Relaxed structures from a DFT study of Sc on Si's site at the C core of the Frank partial of vacancy type in SiC (P63mc)

They can include metastable forms and reference structures, such as a clean host or a free molecule. Learned potentials proposed many of the starting structures, and made any amorphous part.

The defect in the dipole's cell (C360ScSi359, charge +1), relaxed in r2SCAN:
720
Lattice="15.9459 -19.0004 0.0069 16.0182 19.0004 0.1043 0 0 12.3107" pbc="T T T"
C 15.904 -14.164 0.019
Si 17.699 -13.536 0.045
Si 15.94 -10.964 0.033
C 15.943 -9.072 0.037
Si 12.566 -3.354 0.047
Si 3.531 0.332 0.036
C 3.572 2.266 0.045
C 17.715 -11.621 0.051
Si 21.262 -10.853 0.074
C 21.256 -8.972 0.068
Si 19.477 -8.417 0.06
Si 24.804 -8.025 0.073
C 19.489 -6.534 0.068
Si 15.995 -5.931 0.051
Si 21.243 -5.852 0.076
C 16.045 -4.061 0.073
C 21.259 -3.989 0.089
Si 17.805 -3.433 0.09
C 17.876 -1.56 0.123
C 12.658 -1.517 0.102
Si 16.137 -0.933 0.116
Si 21.359 -0.908 0.139
Si 10.947 -0.841 0.125
C 10.921 0.931 0.136
C 16.107 0.931 0.142
Si 14.365 1.547 0.131
Si 5.374 2.978 0.088
C 8.979 3.04 0.107
C 14.279 3.407 0.117
C 19.482 3.423 0.136
Si 10.708 3.773 0.111
Si 21.239 3.988 0.137
Si 16.02 4.057 0.121
C 5.367 4.921 0.08
C 10.695 5.633 0.099
Si 7.111 5.786 0.087
C 21.267 5.848 0.103
C 16.002 5.931 0.106
Si 12.457 6.389 0.101
Si 17.764 6.573 0.105
C 7.125 7.684 0.079
C 12.472 8.265 0.089
C 17.767 8.467 0.088
Si 10.664 8.696 0.084
Si 15.992 9.082 0.088
C 10.668 10.575 0.071
Si 19.53 1.554 0.194
C 21.266 0.92 0.285
Sc 8.729 0.954 0.252
C 8.05 -3.41 1.324
Si 8 -5.296 1.424
C 25.255 0.464 1.359
C 16.766 -16.74 1.547
C 13.226 -14.04 1.532
C 9.728 -11.114 1.521
Si 13.286 -10.832 1.548
C 7.949 -8.412 1.492
Si 11.527 -8.177 1.528
C 11.544 -6.3 1.527
C 6.181 -5.69 1.487
Si 9.871 -3.112 1.545
C 2.645 -2.888 1.49
Si 4.479 -2.294 1.49
Si 24.229 -1.099 1.544
Si 0.754 0.335 1.518
Si 27.178 0.531 1.506
C 18.606 -14.175 1.587
Si 15.022 -13.484 1.555
Si 20.386 -13.466 1.611
C 15.042 -11.569 1.567
C 20.396 -11.551 1.61
Si 18.602 -10.973 1.593
C 18.602 -9.08 1.594
C 13.276 -8.944 1.551
C 23.929 -8.729 1.613
Si 16.834 -8.45 1.58
Si 22.123 -8.285 1.609
C 16.855 -6.564 1.589
C 22.125 -6.421 1.613
Si 18.619 -5.927 1.606
Si 13.358 -5.849 1.561
Si 23.873 -5.698 1.607
C 18.656 -4.057 1.624
C 13.419 -3.996 1.583
C 23.849 -3.88 1.602
Si 15.198 -3.422 1.61
Si 20.404 -3.396 1.634
Si 25.502 -2.968 1.601
C 29.113 -2.929 1.588
C 15.275 -1.555 1.642
Si 13.546 -0.92 1.641
C 4.434 -0.335 1.591
C 30.875 -0.301 1.595
Si 11.763 1.497 1.645
C 6.341 2.378 1.632
C 27.356 2.518 1.589
Si 2.639 2.906 1.572
Si 29.176 3.027 1.617
Si 8.054 3.4 1.646
Si 23.867 3.795 1.582
C 23.925 5.639 1.594
C 13.364 5.842 1.642
C 18.633 5.933 1.647
Si 25.747 5.991 1.614
Si 9.781 6.124 1.636
Si 15.12 6.538 1.643
Si 20.408 6.506 1.639
C 9.798 8.001 1.628
Si 7.983 8.398 1.62
C 15.123 8.426 1.63
C 20.415 8.388 1.622
Si 23.991 8.702 1.607
Si 13.332 8.949 1.626
Si 18.656 9.079 1.624
C 13.325 10.848 1.613
C 18.648 10.98 1.612
Si 11.517 11.308 1.609
Si 22.207 11.397 1.606
Si 16.865 11.638 1.612
C 11.503 13.222 1.599
C 16.853 13.563 1.601
Si 13.224 14.093 1.595
Si 18.652 14.181 1.601
Si 14.972 16.759 1.59
C 20.493 -1.537 1.67
C 10.005 -1.284 1.721
Si 18.735 -0.932 1.666
C 13.524 0.922 1.664
C 18.685 0.931 1.719
Si 16.947 1.564 1.683
C 11.658 3.319 1.651
C 16.884 3.44 1.662
C 22.082 3.359 1.681
Si 13.394 3.988 1.653
Si 18.631 4.057 1.669
C 8.015 5.281 1.651
Si 22.159 1.516 1.864
C 8.79 -0.384 2.031
Si 6.095 0.46 2.1
C 7.474 -0.805 2.174
Si 7.213 -2.635 2.829
Si 24.471 1.274 2.842
Si 8.859 -7.889 3.029
C 8.86 -6 2.99
Si 5.326 -4.963 3.029
C 5.365 -3.007 3.009
C 14.029 -16.689 3.052
Si 15.856 -16.088 3.082
C 15.904 -14.165 3.096
Si 17.699 -13.536 3.121
Si 12.375 -13.304 3.069
C 17.715 -11.621 3.128
C 12.383 -11.394 3.082
Si 15.94 -10.964 3.11
Si 10.637 -10.59 3.063
C 15.943 -9.072 3.114
C 21.255 -8.972 3.146
C 10.611 -8.704 3.062
Si 14.187 -8.376 3.095
Si 19.476 -8.417 3.137
C 14.213 -6.499 3.101
C 19.488 -6.533 3.145
C 24.807 -6.157 3.146
Si 15.995 -5.93 3.126
Si 10.69 -5.627 3.065
Si 26.528 -5.259 3.144
C 16.046 -4.06 3.147
C 10.754 -3.771 3.088
Si 12.583 -3.367 3.128
Si 22.996 -3.307 3.139
C 26.497 -3.331 3.139
Si 28.16 -2.329 3.122
C 23.156 -1.412 3.112
C 1.664 -0.313 3.064
C 28.052 -0.269 3.072
Si 3.467 0.322 3.115
Si 29.944 0.359 3.125
C 3.565 2.268 3.116
C 24.687 3.09 3.103
Si 26.534 3.319 3.133
Si 23.067 6.319 3.142
C 23.072 8.191 3.145
C 21.308 10.839 3.148
Si 14.18 11.558 3.149
C 14.155 13.499 3.137
C 19.54 13.509 3.14
Si 15.936 14.192 3.139
C 15.906 16.122 3.131
Si 17.726 16.757 3.139
Si 21.259 -10.852 3.153
Si 24.805 -8.025 3.151
Si 21.243 -5.852 3.153
C 21.259 -3.989 3.166
Si 17.806 -3.433 3.165
C 17.877 -1.561 3.196
C 12.732 -1.538 3.191
Si 11.041 -0.908 3.219
Si 16.137 -0.935 3.186
Si 21.359 -0.908 3.216
C 11.032 0.888 3.23
C 16.109 0.93 3.213
Si 14.37 1.546 3.198
C 8.966 2.862 3.195
Si 5.364 3.017 3.166
C 14.28 3.407 3.193
C 19.481 3.423 3.213
Si 10.735 3.751 3.191
Si 21.239 3.988 3.215
Si 16.022 4.057 3.197
C 5.357 4.939 3.15
C 26.595 5.239 3.153
C 10.681 5.608 3.18
Si 7.104 5.795 3.178
C 21.267 5.848 3.181
C 16.003 5.931 3.184
Si 12.456 6.38 3.179
Si 17.765 6.573 3.183
C 7.121 7.689 3.165
C 12.469 8.258 3.168
C 17.768 8.467 3.167
Si 10.663 8.695 3.164
Si 21.32 8.948 3.157
Si 15.993 9.082 3.166
C 10.668 10.574 3.15
C 15.98 10.987 3.153
Si 19.544 11.585 3.15
Si 9.238 1.013 3.307
Si 19.53 1.554 3.271
C 21.266 0.92 3.362
C 8.048 -3.4 4.42
C 25.255 0.464 4.437
Si 8.005 -5.284 4.512
Si 6.112 0.454 4.524
C 16.765 -16.741 4.625
C 13.226 -14.04 4.609
Si 15.022 -13.484 4.632
C 15.042 -11.569 4.644
C 9.728 -11.115 4.599
Si 13.287 -10.833 4.625
C 13.278 -8.945 4.629
C 7.949 -8.413 4.57
Si 11.528 -8.179 4.606
C 11.549 -6.304 4.605
Si 13.362 -5.854 4.64
C 6.185 -5.688 4.566
Si 9.862 -3.08 4.611
C 2.636 -2.89 4.568
Si 4.466 -2.291 4.569
Si 24.228 -1.099 4.621
Si 0.752 0.335 4.604
Si 27.177 0.531 4.584
C 18.603 -14.175 4.665
Si 20.381 -13.467 4.694
C 20.394 -11.552 4.689
Si 18.601 -10.974 4.671
C 18.601 -9.08 4.672
C 23.93 -8.729 4.692
Si 16.834 -8.45 4.658
Si 22.123 -8.286 4.687
C 16.855 -6.563 4.667
C 22.125 -6.422 4.691
Si 18.619 -5.928 4.684
Si 23.873 -5.698 4.685
C 18.656 -4.057 4.702
C 13.43 -4.005 4.664
C 23.848 -3.88 4.68
Si 15.207 -3.426 4.689
Si 20.404 -3.396 4.711
Si 25.502 -2.968 4.679
C 29.112 -2.93 4.666
C 15.303 -1.561 4.726
C 20.493 -1.537 4.747
Si 13.585 -0.93 4.726
Si 18.735 -0.933 4.743
C 4.381 -0.335 4.656
C 30.873 -0.301 4.676
C 13.565 0.915 4.745
C 6.289 2.417 4.721
C 27.356 2.518 4.667
Si 2.637 2.906 4.653
Si 29.176 3.027 4.694
Si 8.015 3.332 4.731
C 11.667 3.31 4.734
C 16.884 3.439 4.739
Si 23.867 3.795 4.66
Si 13.404 3.988 4.731
Si 18.632 4.056 4.747
C 8.02 5.233 4.713
C 23.925 5.639 4.671
C 13.365 5.839 4.72
C 18.633 5.932 4.725
Si 25.747 5.991 4.691
Si 9.773 6.109 4.716
Si 15.122 6.538 4.72
Si 20.408 6.505 4.717
C 9.796 7.99 4.704
Si 7.983 8.398 4.698
C 15.123 8.425 4.707
C 20.415 8.388 4.7
Si 23.991 8.702 4.685
Si 13.331 8.946 4.704
Si 18.656 9.079 4.704
C 13.324 10.846 4.691
C 18.648 10.98 4.692
Si 11.517 11.308 4.687
Si 22.209 11.4 4.685
Si 16.865 11.638 4.69
C 11.503 13.222 4.677
C 16.852 13.562 4.68
Si 13.224 14.093 4.673
Si 18.65 14.18 4.679
Si 14.97 16.759 4.669
C 10.016 -1.238 4.758
C 18.685 0.93 4.795
Si 11.831 1.495 4.756
Si 16.948 1.563 4.759
C 22.081 3.359 4.759
C 8.793 -0.204 4.871
Si 22.158 1.515 4.942
C 7.444 -0.711 5.151
Si 7.233 -2.508 5.887
Si 24.47 1.274 5.92
C 14.028 -16.689 6.13
Si 12.375 -13.305 6.147
Si 10.638 -10.592 6.141
C 10.612 -8.707 6.139
Si 8.862 -7.893 6.105
C 8.868 -6.008 6.064
Si 10.693 -5.621 6.134
Si 5.341 -4.94 6.103
C 10.759 -3.76 6.15
C 5.384 -2.972 6.082
C 1.684 -0.308 6.147
C 28.05 -0.269 6.15
Si 15.855 -16.087 6.16
C 15.903 -14.164 6.174
Si 17.697 -13.536 6.2
C 17.714 -11.621 6.206
C 12.384 -11.395 6.16
Si 15.94 -10.965 6.188
Si 21.261 -10.856 6.229
C 15.943 -9.072 6.192
C 21.257 -8.975 6.223
Si 14.188 -8.377 6.173
Si 19.477 -8.418 6.215
Si 24.805 -8.025 6.229
C 14.216 -6.502 6.181
C 19.488 -6.534 6.223
C 24.807 -6.157 6.223
Si 15.997 -5.932 6.206
Si 21.243 -5.852 6.231
Si 26.528 -5.259 6.222
C 16.05 -4.062 6.227
C 21.259 -3.989 6.244
Si 12.589 -3.367 6.2
Si 17.809 -3.434 6.245
Si 22.995 -3.307 6.217
C 26.497 -3.331 6.216
Si 28.159 -2.329 6.2
C 23.155 -1.412 6.19
Si 3.511 0.334 6.191
Si 29.941 0.359 6.204
C 3.559 2.27 6.198
Si 5.354 2.994 6.245
C 24.687 3.09 6.18
Si 26.534 3.319 6.211
C 5.353 4.932 6.233
C 26.595 5.239 6.23
Si 7.104 5.774 6.245
Si 23.067 6.319 6.22
C 7.124 7.675 6.235
C 23.072 8.191 6.223
C 12.468 8.256 6.245
C 17.767 8.466 6.245
Si 10.662 8.692 6.241
Si 21.321 8.948 6.235
Si 15.992 9.082 6.244
C 10.668 10.572 6.227
C 21.309 10.84 6.225
C 15.98 10.987 6.231
Si 14.181 11.558 6.227
Si 19.549 11.592 6.227
C 14.155 13.499 6.215
C 19.55 13.52 6.217
Si 15.937 14.194 6.217
C 15.907 16.124 6.21
Si 17.728 16.763 6.218
C 17.886 -1.562 6.278
C 12.741 -1.538 6.26
Si 11.047 -0.906 6.267
Si 16.15 -0.937 6.27
Si 21.357 -0.908 6.295
C 11.051 0.891 6.3
C 16.12 0.928 6.296
Si 9.25 1.008 6.35
Si 14.386 1.546 6.286
Si 19.528 1.553 6.349
C 8.965 2.85 6.273
C 14.283 3.406 6.273
C 19.481 3.422 6.291
Si 10.729 3.746 6.27
Si 21.238 3.988 6.292
Si 16.025 4.057 6.276
C 10.68 5.602 6.256
C 21.267 5.847 6.258
C 16.004 5.93 6.262
Si 12.455 6.378 6.257
Si 17.766 6.573 6.261
C 21.265 0.919 6.44
C 8.069 -3.424 7.46
C 25.255 0.464 7.515
C 7.95 -8.413 7.647
C 6.189 -5.685 7.641
Si 8.012 -5.294 7.578
C 2.644 -2.883 7.645
Si 4.477 -2.276 7.635
C 16.763 -16.74 7.704
C 18.602 -14.174 7.744
C 13.227 -14.04 7.688
Si 15.022 -13.484 7.711
C 15.042 -11.569 7.722
C 9.729 -11.115 7.677
Si 18.6 -10.973 7.749
Si 13.287 -10.833 7.703
C 18.601 -9.079 7.75
C 13.278 -8.944 7.707
Si 16.834 -8.45 7.736
Si 11.528 -8.179 7.682
C 16.855 -6.563 7.746
C 11.549 -6.302 7.678
Si 13.363 -5.854 7.717
C 13.43 -4.005 7.741
Si 9.874 -3.09 7.676
C 29.112 -2.929 7.744
Si 24.228 -1.099 7.699
C 4.425 -0.319 7.733
Si 0.75 0.336 7.675
Si 27.177 0.531 7.662
C 27.356 2.518 7.745
Si 2.635 2.907 7.729
Si 23.867 3.795 7.737
C 23.925 5.639 7.749
Si 14.97 16.759 7.747
Si 20.379 -13.463 7.767
C 20.393 -11.549 7.766
C 23.93 -8.729 7.766
Si 22.123 -8.286 7.765
C 22.124 -6.422 7.769
Si 18.618 -5.928 7.763
Si 23.872 -5.698 7.762
C 18.656 -4.057 7.782
C 23.848 -3.88 7.757
Si 15.208 -3.426 7.768
Si 20.404 -3.396 7.79
Si 25.501 -2.968 7.756
C 15.303 -1.561 7.804
C 20.493 -1.538 7.827
C 10.044 -1.248 7.807
Si 13.585 -0.93 7.8
Si 18.735 -0.933 7.825
C 30.872 -0.301 7.752
C 13.566 0.915 7.826
Si 11.831 1.493 7.836
Si 16.949 1.562 7.843
C 6.298 2.4 7.786
Si 29.176 3.026 7.772
Si 8.017 3.332 7.802
C 11.667 3.308 7.811
C 16.885 3.438 7.819
C 22.081 3.359 7.837
Si 13.404 3.988 7.811
Si 18.632 4.056 7.826
C 8.019 5.232 7.786
C 13.364 5.839 7.797
C 18.633 5.932 7.803
Si 25.747 5.991 7.769
Si 9.772 6.109 7.792
Si 15.122 6.538 7.798
Si 20.408 6.506 7.795
C 9.796 7.99 7.78
Si 7.983 8.398 7.769
C 15.123 8.425 7.785
C 20.415 8.388 7.777
Si 23.991 8.702 7.762
Si 13.331 8.946 7.782
Si 18.656 9.08 7.78
C 13.324 10.846 7.768
C 18.649 10.983 7.768
Si 11.517 11.308 7.763
Si 22.21 11.401 7.76
Si 16.866 11.64 7.767
C 11.503 13.222 7.754
C 16.855 13.565 7.757
Si 13.224 14.093 7.751
Si 18.655 14.186 7.754
C 8.839 -0.228 7.851
C 18.686 0.93 7.877
C 7.492 -0.756 7.998
Si 22.158 1.515 8.02
Si 6.12 0.474 8.151
Si 7.249 -2.583 8.9
Si 24.47 1.274 8.998
C 8.866 -6.007 9.143
C 5.392 -2.97 9.149
C 14.029 -16.689 9.209
Si 15.856 -16.087 9.239
Si 12.375 -13.305 9.225
C 12.384 -11.395 9.238
Si 10.638 -10.591 9.218
C 10.612 -8.706 9.217
Si 8.861 -7.893 9.184
Si 10.693 -5.629 9.21
Si 5.341 -4.947 9.178
C 10.76 -3.769 9.223
C 1.669 -0.311 9.22
C 28.052 -0.269 9.228
C 15.905 -14.164 9.253
Si 17.699 -13.536 9.279
C 17.715 -11.621 9.285
Si 15.94 -10.964 9.266
Si 21.259 -10.852 9.305
C 15.943 -9.072 9.27
C 21.255 -8.972 9.302
Si 14.187 -8.376 9.252
Si 19.476 -8.417 9.293
Si 24.804 -8.026 9.306
C 14.213 -6.499 9.261
C 19.488 -6.533 9.301
C 24.807 -6.157 9.301
Si 15.995 -5.931 9.285
Si 21.243 -5.852 9.309
Si 26.528 -5.259 9.299
C 16.046 -4.06 9.309
C 21.259 -3.989 9.323
Si 12.589 -3.37 9.278
Si 17.806 -3.433 9.324
Si 22.996 -3.307 9.294
C 26.497 -3.331 9.294
Si 28.16 -2.329 9.278
C 12.741 -1.541 9.336
C 23.156 -1.412 9.268
Si 11.058 -0.911 9.327
Si 3.474 0.327 9.261
Si 29.944 0.359 9.282
C 3.563 2.271 9.277
C 8.962 2.851 9.344
Si 5.36 3.023 9.316
C 24.687 3.09 9.258
Si 26.534 3.319 9.289
Si 10.732 3.748 9.349
C 5.355 4.944 9.306
C 26.595 5.239 9.308
C 10.679 5.606 9.332
Si 7.103 5.795 9.311
C 21.267 5.847 9.336
C 16.003 5.931 9.339
Si 23.067 6.319 9.297
Si 12.455 6.379 9.335
Si 17.765 6.573 9.338
C 7.121 7.689 9.304
C 23.072 8.19 9.3
C 12.468 8.257 9.323
C 17.768 8.467 9.322
Si 10.662 8.695 9.316
Si 21.321 8.948 9.312
Si 15.993 9.083 9.321
C 10.668 10.574 9.303
C 21.31 10.841 9.302
C 15.98 10.987 9.308
Si 14.181 11.558 9.304
Si 19.549 11.591 9.304
C 14.156 13.5 9.292
C 19.55 13.521 9.293
Si 15.938 14.193 9.293
C 15.908 16.123 9.287
Si 17.728 16.76 9.293
C 17.878 -1.561 9.359
Si 16.139 -0.936 9.354
Si 21.359 -0.908 9.373
C 11.038 0.882 9.375
C 16.112 0.929 9.379
Si 9.242 0.998 9.385
Si 14.374 1.546 9.373
Si 19.53 1.554 9.429
C 14.281 3.407 9.352
C 19.481 3.423 9.369
Si 21.239 3.988 9.37
Si 16.023 4.057 9.355
C 21.266 0.92 9.519
C 8.051 -3.403 10.54
Si 6.127 0.459 10.575
C 25.255 0.464 10.592
C 7.949 -8.414 10.724
C 6.184 -5.686 10.718
Si 8.002 -5.291 10.653
C 2.646 -2.887 10.721
Si 4.476 -2.284 10.715
C 8.762 -0.445 10.699
Si 27.177 0.531 10.74
C 16.767 -16.74 10.783
C 18.606 -14.176 10.824
C 13.226 -14.04 10.765
Si 15.022 -13.484 10.789
C 15.042 -11.569 10.8
C 20.397 -11.553 10.846
C 9.728 -11.114 10.754
Si 18.602 -10.974 10.827
Si 13.286 -10.833 10.781
C 18.602 -9.08 10.827
C 13.277 -8.944 10.785
C 23.929 -8.729 10.845
Si 16.834 -8.45 10.814
Si 22.123 -8.285 10.842
Si 11.527 -8.178 10.761
C 16.855 -6.564 10.824
C 22.125 -6.421 10.846
C 11.545 -6.3 10.759
Si 13.359 -5.85 10.798
Si 18.618 -5.927 10.84
Si 23.872 -5.698 10.84
C 13.421 -3.999 10.826
C 23.849 -3.88 10.835
Si 15.199 -3.422 10.848
Si 9.871 -3.128 10.754
Si 25.502 -2.968 10.834
C 29.114 -2.929 10.822
C 9.992 -1.28 10.837
Si 24.229 -1.099 10.777
C 4.406 -0.33 10.806
C 30.877 -0.3 10.832
Si 0.759 0.336 10.76
C 27.356 2.518 10.823
Si 2.64 2.905 10.811
Si 23.867 3.795 10.815
C 8.013 5.277 10.843
C 23.925 5.639 10.827
Si 25.747 5.991 10.847
Si 7.983 8.398 10.847
Si 23.991 8.701 10.84
C 13.325 10.848 10.844
C 18.649 10.983 10.845
Si 11.517 11.308 10.841
Si 22.209 11.399 10.838
Si 16.865 11.639 10.845
C 11.503 13.222 10.832
C 16.855 13.564 10.834
Si 13.225 14.094 10.828
Si 18.654 14.183 10.832
Si 14.972 16.76 10.825
Si 20.387 -13.469 10.852
C 18.656 -4.057 10.859
Si 20.404 -3.396 10.867
C 15.28 -1.556 10.889
C 20.493 -1.537 10.905
Si 13.555 -0.92 10.889
Si 18.734 -0.932 10.903
C 13.534 0.922 10.905
Si 11.776 1.497 10.943
Si 16.947 1.564 10.921
C 6.317 2.412 10.874
Si 29.176 3.027 10.85
C 11.66 3.318 10.889
Si 8.045 3.388 10.885
C 16.884 3.44 10.897
C 22.082 3.359 10.914
Si 13.396 3.988 10.888
Si 18.631 4.057 10.903
C 13.365 5.841 10.875
C 18.633 5.932 10.88
Si 9.777 6.123 10.869
Si 15.12 6.539 10.875
Si 20.408 6.506 10.872
C 9.798 8 10.856
C 15.123 8.426 10.862
C 20.415 8.388 10.854
Si 13.332 8.949 10.859
Si 18.656 9.08 10.857
C 18.685 0.931 10.955
Si 22.159 1.516 11.098
C 7.513 -0.728 11.25
Si 7.242 -2.587 12.029
Si 24.471 1.274 12.076
C 8.859 -6.005 12.218
C 5.387 -2.977 12.234
C 14.029 -16.689 12.286
Si 15.856 -16.087 12.316
Si 12.375 -13.304 12.302
C 12.383 -11.394 12.315
Si 10.637 -10.591 12.296
C 10.611 -8.705 12.295
Si 14.187 -8.376 12.329
Si 8.859 -7.893 12.26
C 14.213 -6.499 12.337
Si 10.687 -5.629 12.293
Si 5.337 -4.952 12.258
C 10.744 -3.768 12.312
C 23.157 -1.412 12.346
C 1.698 -0.308 12.303
C 28.051 -0.269 12.305
C 24.687 3.091 12.336
C 24.807 -6.157 12.379
Si 26.528 -5.259 12.377
Si 22.996 -3.307 12.372
C 26.497 -3.331 12.371
Si 28.16 -2.329 12.355
Si 29.942 0.359 12.359
Si 26.534 3.319 12.366
C 26.595 5.239 12.386
Si 23.067 6.319 12.375
C 23.072 8.191 12.378
Si 21.32 8.948 12.389
C 21.309 10.839 12.379
C 15.98 10.987 12.385
Si 14.181 11.559 12.382
Si 19.547 11.589 12.382
C 14.156 13.5 12.369
C 19.547 13.518 12.372
Si 15.938 14.194 12.371
C 15.911 16.125 12.364
Si 17.734 16.763 12.373
